DFT results

Q: What does r²SCAN+rVV10 give for a Si atom (in SiH3; bonded to 3 H, and to O of the surface) of reacted SiH3Cl (split into SiH3 (on O) and Cl (on Zr)) on bare monoclinic-phase ZrO2 (-111) substrate (adsorbed at an areal density of 0.75/nm²) (remark: other products may be lower)?
A: The shortest bond length Si-H is 1.48 Å, the longest bond length Si-H is 1.50 Å, the bond length Si-O (to the surface) is 1.65 Å and the height above the adsorbate-free surface's top heavy atom is 1.4 Å.

Q: What does r²SCAN+rVV10 give for a Si atom (bonded to 2 H and 2 N, and to Si and 2 Ti of the surface) of intact adsorbed SiH2(NHtBu)2 on bare C54-TiSi2(001) (coverage 0.64 per nm²) (remark: the thin slab distorts; the surface is metastable, as it has a lower form; at best metastable, as a reacted form is lower)?
A: The shortest bond length Si-H is 1.65 Å, the longest bond length Si-H is 1.66 Å, the shortest bond length Si-N is 1.74 Å, the longest bond length Si-N is 1.84 Å, the bond length Si-Si (to the surface) is 2.39 Å and the shortest bond length Si-Ti (to the surface) is 2.87 Å.

Task: estimate the r²SCAN+rVV10 result for a Si atom (in SiH3; bonded to 3 H, and to 3 Cu of the surface) of reacted Si2H6 (split into SiH3 (on Cu and O) and SiH3 (on Cu)) on clean Cu2O(111) slab (adsorbed at an areal density of 0.81/nm²) (remark: another termination may be more stable; the surface is metastable, as it has a lower form; includes a rearrangement of the slab; other products may be lower).
Answer: shortest bond length Si-H 1.49 Å, longest bond length Si-H 1.59 Å, shortest bond length Si-Cu (to the surface) 2.27 Å, longest bond length Si-Cu (to the surface) 2.40 Å and height above the adsorbate-free surface's top heavy atom 1.4 Å